Computed values

* hexagonal AuNbSe2 in P6_3/mmc: PET-OMAD-S (machine-learned potential) C44 16.53 GPa, ν_VRH 0.346, longitudinal sound speed in the polycrystalline material 3.838 km s⁻¹, S-wave velocity of the polycrystalline material 1.861 km s⁻¹, elastic-constant Debye temperature TD 227.3 K
* rhombohedral YLi2RbCl6 in R-3: MACE-MPA-0 (machine-learned potential) C44 4.48 GPa, ν_VRH 0.284, longitudinal sound speed in the polycrystalline material 3.185 km s⁻¹, S-wave velocity of the polycrystalline material 1.748 km s⁻¹, elastic-constant Debye temperature TD 186.4 K
* rhombohedral SnZnIrSr in R3m: MACE-MPA-0 (machine-learned potential) C44 21.25 GPa, ν_VRH 0.319, longitudinal sound speed in the polycrystalline material 3.368 km s⁻¹, S-wave velocity of the polycrystalline material 1.736 km s⁻¹, elastic-constant Debye temperature TD 198.4 K
* V3Ag2 in I4/mmm: MACE-MPA-0 (machine-learned potential) (remark: doubtful: it relaxed to a cell whose proportions differ from the given one's by over 8%) C44 47.14 GPa, ν_VRH 0.376, longitudinal sound speed in the polycrystalline material 4.312 km s⁻¹, S-wave velocity of the polycrystalline material 1.925 km s⁻¹, elastic-constant Debye temperature TD 260.0 K
* CaNiAsN in P4/nmm: MACE-MPA-0 (machine-learned potential) C44 56.49 GPa, ν_VRH 0.307, longitudinal sound speed in the polycrystalline material 5.797 km s⁻¹, S-wave velocity of the polycrystalline material 3.061 km s⁻¹, elastic-constant Debye temperature TD 411.8 K
* tetragonal PdPt8 in I4/mmm: EAM (force field) C44 78.82 GPa, ν_VRH 0.396, longitudinal sound speed in the polycrystalline material 4.236 km s⁻¹, S-wave velocity of the polycrystalline material 1.758 km s⁻¹, elastic-constant Debye temperature TD 240.2 K
* RuCo4Si5 in P4/mmm: PET-OMat-S (machine-learned potential) C44 81.82 GPa, ν_VRH 0.365, longitudinal sound speed in the polycrystalline material 6.429 km s⁻¹, S-wave velocity of the polycrystalline material 2.961 km s⁻¹, elastic-constant Debye temperature TD 444.0 K
* tetragonal ZnHgS2 in I-42d: r2SCAN C44 33.87 GPa, ν_VRH 0.344, longitudinal sound speed in the polycrystalline material 4.054 km s⁻¹, S-wave velocity of the polycrystalline material 1.976 km s⁻¹, elastic-constant Debye temperature TD 234.0 K
* rhombohedral CuGeAsSe in R3m: PET-OMat-S (machine-learned potential) C44 25.78 GPa, ν_VRH 0.306, longitudinal sound speed in the polycrystalline material 4.256 km s⁻¹, S-wave velocity of the polycrystalline material 2.251 km s⁻¹, elastic-constant Debye temperature TD 264.9 K
* hexagonal In3Au2PtY3 in P-62m: MACE-MPA-0 (machine-learned potential) C44 54.22 GPa, ν_VRH 0.328, longitudinal sound speed in the polycrystalline material 3.800 km s⁻¹, S-wave velocity of the polycrystalline material 1.921 km s⁻¹, elastic-constant Debye temperature TD 225.2 K
* cubic W2TaTi in F-43m: PBEsol C44 79.24 GPa, ν_VRH 0.344, longitudinal sound speed in the polycrystalline material 4.729 km s⁻¹, S-wave velocity of the polycrystalline material 2.307 km s⁻¹, elastic-constant Debye temperature TD 306.0 K
* rhombohedral SrSiO3 in R-3m: SevenNet-l3i5+D3(BJ) (machine-learned potential) C44 64.91 GPa, ω_max(Γ) of the simulation cell 878.0 1/cm, ν_VRH 0.212, longitudinal sound speed in the polycrystalline material 7.005 km s⁻¹, S-wave velocity of the polycrystalline material 4.235 km s⁻¹, elastic-constant Debye temperature TD 634.1 K
* tetragonal SnGa3Cu4Sr2 in P-4m2: PET-OMAD-S (machine-learned potential) (remark: doubtful: the cell is unstable against strain in DFT) C44 12.81 GPa, ν_VRH 0.362
* MgTi2C in R3m: PET-OMAD-S (machine-learned potential) C44 34.31 GPa, ν_VRH 0.240
* rhombohedral Sb2ScAlO6 in R3m: PBEsol C44 21.63 GPa, ω_max(Γ) of the simulation cell 749.8 1/cm, mixing enthalpy with respect to R3m SbAlO3 and R3m SbScO3 12.83 meV atom⁻¹, ν_VRH 0.323, longitudinal sound speed in the polycrystalline material 5.352 km s⁻¹, S-wave velocity of the polycrystalline material 2.739 km s⁻¹
* hexagonal NaKCs4As2 in P-6m2: PET-OMat-S (machine-learned potential) C44 6.87 GPa, ω_max(Γ) of the simulation cell 136.9 1/cm, ν_VRH 0.297, longitudinal sound speed in the polycrystalline material 2.117 km s⁻¹, S-wave velocity of the polycrystalline material 1.138 km s⁻¹, elastic-constant Debye temperature TD 106.8 K
* tetragonal Sr2SbBr in I4_1/amd: HSE06 C44 12.76 GPa, ν_VRH 0.230, longitudinal sound speed in the polycrystalline material 3.276 km s⁻¹, S-wave velocity of the polycrystalline material 1.941 km s⁻¹, elastic-constant Debye temperature TD 192.4 K
* tetragonal AuWTa in P4/nmm: PET-OMAD-S (machine-learned potential) C44 97.85 GPa, ν_VRH 0.345, longitudinal sound speed in the polycrystalline material 4.281 km s⁻¹, S-wave velocity of the polycrystalline material 2.081 km s⁻¹, elastic-constant Debye temperature TD 272.9 K
* tetragonal InAu4Sc5 in P4/mmm: PET-MAD-S 1.6 (machine-learned potential) C44 47.06 GPa, ν_VRH 0.327, longitudinal sound speed in the polycrystalline material 3.850 km s⁻¹, S-wave velocity of the polycrystalline material 1.952 km s⁻¹, elastic-constant Debye temperature TD 239.5 K
* rhombohedral SnSi7C8 in R3m: SevenNet-0 (machine-learned potential) C44 95.97 GPa, ν_VRH 0.264, Vickers hardness (empirical model) 16.07 GPa
* rhombohedral GaIn2Sr4 in R-3m: PET-MAD-S 1.6 (machine-learned potential) C44 19.07 GPa, ν_VRH 0.186, longitudinal sound speed in the polycrystalline material 3.523 km s⁻¹, S-wave velocity of the polycrystalline material 2.187 km s⁻¹, elastic-constant Debye temperature TD 216.1 K
* tetragonal CuSrAsF in P4/nmm: PET-MAD-S 1.6 (machine-learned potential) C44 39.92 GPa, ν_VRH 0.322, longitudinal sound speed in the polycrystalline material 4.359 km s⁻¹, S-wave velocity of the polycrystalline material 2.233 km s⁻¹, elastic-constant Debye temperature TD 283.3 K
* trigonal SnPd3Mg2 in P-3m1: PET-OMat-S (machine-learned potential) C44 26.84 GPa, ν_VRH 0.364, longitudinal sound speed in the polycrystalline material 4.235 km s⁻¹, S-wave velocity of the polycrystalline material 1.957 km s⁻¹, elastic-constant Debye temperature TD 255.8 K
* tetragonal AuRu4Sc5 in P4/mmm: PET-MAD-S 1.6 (machine-learned potential) C44 43.53 GPa, ν_VRH 0.298, longitudinal sound speed in the polycrystalline material 4.967 km s⁻¹, S-wave velocity of the polycrystalline material 2.664 km s⁻¹, elastic-constant Debye temperature TD 345.3 K